Formula  System  Functional  Remark  Bond strength (BDE, 0 K) [eV]
gas-phase dissociation Ge(OH)(hfac) → Ge(OH) + hfac  hfac: hexafluoroacetylacetonato  ωB97M-V//ωB97X-D3(BJ)  not checked against measurements  4.21
the gas-phase dissociation InMe2(iPr) → InMe2 + iPr  -  ωB97M-V//ωB97X-D3(BJ)  not checked against measurements  2.29
the gas-phase dissociation BEt → B + C2H5  -  PBE0-D3(BJ)//ωB97X-D3(BJ)  not checked against measurements  3.68
gas-phase dissociation NHtBu → tBu + NH  parent molecule: tert-butylaminyl radical  CCSD(T)//ωB97X-D3(BJ)  not checked against measurements  3.30
P(CF3)2 → P(CF3) + CF3 (gas phase)  -  ωB97M-V//ωB97X-D3(BJ)  not checked against measurements  2.88
TiF + Cl channel of gas-phase TiFCl dissociation  -  r2SCAN-D4//ωB97X-D3(BJ)  not checked against measurements  4.98
SeH(SiH3) → SeH + SiH3 (gas phase)  -  ωB97M-V//ωB97X-D3(BJ)  not checked against measurements  3.21
the gas-phase dissociation Sn(acac)2 → Sn(acac) + acac  acac: acetylacetonato  PBE0-D3(BJ)//ωB97X-D3(BJ)  not checked against measurements  3.46